compound; case; theory; remark; segregation energy from a substitutional site in bulk Cu (negative if bound) (most stable site) [eV]
Al at the Σ9 (114)[1-10] symmetric tilt grain boundary in fcc Cu; one solute atom per 1.08 nm²; DFT-PBEsol; the same calculation in r2SCAN missed its lab check; -0.11